First-principles data

Pd3AuSn2 [P-3m1] was studied in r2SCAN meta-GGA, where its magnetic moment equals 0.00 μB per atom.

Within r2SCAN meta-GGA, tetragonal Th₂Cu₂In [P4/mbm, no. 127] is found to have a magnetic moment of 0.00 μB per atom.

Zr₂BS MAX phase was studied in r2SCAN meta-GGA, where its magnetic moment equals 0.00 μB per atom.

Within r2SCAN+rVV10, trigonal CaZrTeO₆ [P312, no. 149] is found to have a magnetic moment of 0.00 μB per atom.

Within r2SCAN+rVV10, monoclinic BiPd₂SbS₂ [P2₁, no. 4] is found to have a magnetic moment of 0.00 μB per atom.

Within r2SCAN meta-GGA, Na2GeOS2 [Cmc21] is found to have a magnetic moment of 0.00 μB per atom.

triclinic Rb₄SnO₄ [P-1, no. 2] was studied in HSE06 hybrid DFT, where its magnetic moment equals 0.00 μB per atom.

Within r2SCAN meta-GGA, orthorhombic Ni₃Sb is found to have a magnetic moment of 0.00 μB per atom.

BiS2 [C2/m] was studied in r2SCAN+rVV10, where its magnetic moment equals 0.00 μB per atom.

Within HSE06 hybrid DFT, Ga8BiAs7 [F-43m] is found to have a magnetic moment of 0.00 μB per atom.

orthorhombic LiIrO₃ [Pmma, no. 51] was studied in r2SCAN meta-GGA, where its magnetic moment equals 0.00 μB per atom.

tetragonal BaAu₂S₂ [I4₁/amd, no. 141] was studied in r2SCAN meta-GGA, where its magnetic moment equals 0.00 μB per atom.

tetragonal ErBi₂O₄Cl [P4/mmm, no. 123] was studied in r2SCAN meta-GGA (remark: 4f moments left out), where its magnetic moment equals 0.00 μB per atom.

Within r2SCAN+rVV10, trigonal WMo₂O₈ [P-3m1, no. 164] is found to have a magnetic moment of 0.00 μB per atom.

Within r2SCAN+rVV10, Na2MgBr2Cl2 [Cmmm] is found to have a magnetic moment of 0.00 μB per atom.

Within r2SCAN meta-GGA, Mo2OsB2 [Pnnm] is found to have a magnetic moment of 0.00 μB per atom.

Within r2SCAN meta-GGA, monoclinic La₅O₂NS₄ [C2/m, no. 12] is found to have a magnetic moment of 0.00 μB per atom.

orthorhombic Mn₃Al₄ [Immm, no. 71] was studied in revTPSS, where its magnetic moment equals 0.00 μB per atom.

Fe5Ga3Ge2 [P4/mmm] was studied in r2SCAN meta-GGA, where its magnetic moment equals 0.00 μB per atom.

Within GGA-PBEsol, orthorhombic ZrVP [Pnma, no. 62] is found to have a magnetic moment of 0.00 μB per atom.

cubic Y₂₇GeN₂₆ [Fm-3m, no. 225] was studied in HSE06 hybrid DFT (remark: the magnetic order is undecided), where its magnetic moment equals 0.02 μB per atom.

Within r2SCAN0, triclinic Ca₁₆HfZr₁₅O₄₈ [P-1, no. 2] is found to have a magnetic moment of 0.00 μB per atom.

Within r2SCAN meta-GGA, YMg2Cu9 [P63/mmc] is found to have a magnetic moment of 0.00 μB per atom.

tetragonal BaRu₂Sb₂ [I4/mmm, no. 139] was studied in r2SCAN+rVV10, where its magnetic moment equals 0.00 μB per atom.